Simulation summary

Be2Hf (P6/mmm), (11-20) surface, 3.8 Å film / r2SCAN+rVV10 (remark: doubtful: it includes the strain energy of another functional's geometry) / specific surface energy: 2.7 J/m^2
Ag4SiO4 (P42/n), (001) surface, 9.3 Å film / r2SCAN+SOC / electron affinity: 5.6 eV
In2Ga2P3Sb (Pm), substitutional Se impurity at the Sb site (SeSb), 1 in every 4 substituted / HSE06 hybrid DFT (remark: doubtful: it includes the strain energy of another functional's geometry) / substitution energy E_sub: -0.9 eV
YSc4InN6 (P3m1), neutral In-on-Sc antisite (InSc) (site 4 of 4), supercell size: 36 atoms, reference: pure elements / DFT-LDA (remark: doubtful: it includes the strain energy of another functional's geometry) / ΔE_f: 4.7 eV
ZnHfN2 (P3m1), (11-20) surface, 6.5 Å film / HSE06 hybrid DFT / calculated smallest valence-to-conduction band gap at the same k-point: 3.071 eV
RbTlAu2I4 (I222), (010) surface, 4.3 Å film / HSE06 hybrid DFT / calculated smallest valence-to-conduction band gap at the same k-point: 3.781 eV
AlSb (Cmcm) / DFT-LDA / calculated bandgap: 0.0 eV; vs experimental value: AlSb (F-43m): band gap = 1.58 eV (indirect)
Co5InAl4 (110) surface (P4/mmm), thickness t = 8.0 Å / HSE06 hybrid DFT (remark: doubtful: it includes the strain energy of another functional's geometry) / specific surface energy: 2.2 J/m^2
Zn4S2SeTe (Pmm2), neutral Se-on-S antisite (SeS), supercell size: 32 atoms, reference: pure elements / HSE06 hybrid DFT (remark: doubtful: it includes the strain energy of another functional's geometry) / ΔE_f: 0.1 eV
Hf6MnZn5 (Immm), (001) surface, 6.8 Å film / HISS / electronic density of states near the Fermi level (within about 0.2 eV): 0.762 states/eV per atom
tetragonal GeO2 (100) surface, thickness t = 11.1 Å / rSCAN (remark: doubtful: it includes the strain energy of another functional's geometry) / specific surface energy: 1.2 J/m^2
Si3C2Ge (010) surface (Cm), thickness t = 4.7 Å / r2SCAN meta-GGA / nearest-neighbor distance averaged over all atoms: 1.752 Å / geometric slab thickness excluding atomic radii: 3.413 Å / shortest interatomic distance: 1.366 Å
Sc2AsTe (R-3m), Cl substituting for Te, 1 in 7 / PET-OMat-S (machine-learned potential) / substitution energy E_sub: -0.3 eV
Ta2Fe3Ni (R-3m) / HLE17 / electronic density of states near the Fermi level (within about 0.4 eV): 1.087 states/eV per atom / spin polarization near E_F: -7.95 % / max. atomic spin moment m_s: 2.213 μ_B
BaMo3Se3 (0001) surface (P63/m), thickness t = 11.2 Å / r2SCAN meta-GGA / electronic density of states near the Fermi level (within about 0.2 eV): 0.507 states/eV per atom
TaNb2O6 (P42/mnm) / r2SCAN meta-GGA / formation energy: -2.8 eV atom⁻¹
Cr4SnS8 (001) surface (F-43m), thickness t = 10.0 Å / PBEsol+DMFT / largest persistent d-electron local moment in the paramagnet: 3.101 μ_B / largest unscreened (instantaneous) d-shell local moment: 3.327 μ_B
Rh3CuZn2 (Cmmm) / WC / electronic density of states near the Fermi level (within about 0.4 eV): 1.157 states/eV per atom
MnC4N6 (P42/mnm), substitutional O impurity at the N site (ON) (next to 1 C), 1 in every 24 substituted / HSE06 hybrid DFT (remark: not the ground state; doubtful: the run may have ended in a false, metastable or unconverged electronic or spin state) / total magnetic moment per cell: 21 μ_B
TaIrZn2 (110) surface (F-43m), thickness t = 8.7 Å / r2SCAN+SOC / specific surface energy: 2.0 J/m^2
TiNbCo5Al (Pmm2) / r2SCAN meta-GGA / electronic density of states near the Fermi level (within about 0.4 eV): 0.757 states/eV per atom
Mg3IrAu2 (110) surface (P4/mmm), thickness t = 11.0 Å / optB86b-vdW / electronic density of states near the Fermi level (within about 0.2 eV): 0.416 states/eV per atom
BaNiSi2 (P21/m) / HSE06 hybrid DFT / electronic density of states near the Fermi level (within about 0.4 eV): 0.417 states/eV per atom
Ta8Pt (100) surface (I4/mmm), thickness t = 19.2 Å / HSE06 hybrid DFT / calculated bandgap: 0.0 eV
Ge2Si (Cmc21), (110) surface, 11.8 Å film, hydrogen-capped / MACE-MPA-0 (machine-learned potential) / γ (relative to bulk and molecular H2): 0.234 J/m^2
Ti12CuNi3 (I4/mmm) / r2SCAN+rVV10 / mean atomic volume: 15 Å³/atom
Ti2PtCuAl2 (11-20) surface (P-6m2), thickness t = 8.7 Å / MS-B86bl / electronic density of states near the Fermi level (within about 0.2 eV): 0.940 states/eV per atom
MgRh2NiC (P4/mmm), neutral Mg monovacancy (VMg), 30-atom host supercell / DFT (PBEsol) / electronic density of states near the Fermi level (within about 0.4 eV): 0.608 states/eV per atom
trirutile MgBi2O6, substitutional Li impurity at the Bi site (LiBi), 1 in every 8 substituted / DFT (PBEsol) (remark: doubtful: the cell isn't fully relaxed) / calculated highest occupied to lowest unoccupied eigenvalue gap: 0.000 eV
TiCu9In2 (R-3m), Ge substituting for In, 1 in 8 / HSE06 hybrid DFT (remark: doubtful) / substitution energy E_sub: 0.6 eV
CsCaSbBr6 (11-20) surface (P312), thickness t = 11.0 Å / HSE06 hybrid DFT / electron affinity: 3.5 eV
ZrGeO4 (I41/a) / optB88-vdW / calculated largest energy gap near the Fermi level: 3.887 eV / calculated highest occupied to lowest unoccupied eigenvalue gap: 3.887 eV